DFT results

| Compound | Space group | Case | Theory | Remark | Result |
|---|---|---|---|---|---|
| Os2LaB2 | Fddd | - | r2SCAN+rVV10 | - | calculated density 11.77 g/cc; signed distance to the hull of all other phases (positive above) -62 meV atom⁻¹; cohesion energy 7.30 eV atom⁻¹; DOS at EF 0.31 per eV per atom |
| β-Ga2O3 | C2/m | Sn on Ga's site | a hydrogen-like model (on r2SCAN's band mass) | a hydrogen-like estimate | donor level below the CBM 0.03 eV; depth ΔE of the deepest defect level from the closer of Ec and Ev 0.03 eV |
| wurtzite AlN | P63mc | Be on Al's site | the study of a defect (r2SCAN, against HSE06's band edges, with one trapped carrier's self-interaction removed) | - | peak position of the acceptor luminescence band 3.14 eV; energy of formation of the defect with the Fermi energy at the gap centre, in the growth limit that favours it 0.98 eV |
| CuLu8Na7S16 | Cm | - | HSE06 | - | cell volume per atom 21.8 Å3/atom |